Crystal & Space group & Theory & E_ads(CH4, molecular) (MLIP energies and geometries) [eV] \\
\hline
(010) MnIn4ON4 surface & Cmc21, No. 36 & PET-MAD & -0.32 \\